Simulation summary

diffusion of platinum in bulk copper; RPBE (remark: the same calculation in r2SCAN missed its lab check); ΔE_sub of Pt relative to the most stable Pt state there: 0.00 eV; substitutional platinum–copper vacancy pair energy relative to the most stable platinum state there: 0.96 eV
Pt diffusion along the coincidence interface of Rh(111) with Ti-terminated TiN(111), matched at 16:13 surface cells, rotated by 13.9°, TiN strained by -0.4% and -0.4%; DFT (r2SCAN) (remark: this method missed its lab check; an idealized interface); ΔE_sub of Pt relative to the most stable Pt state there: 0.00 eV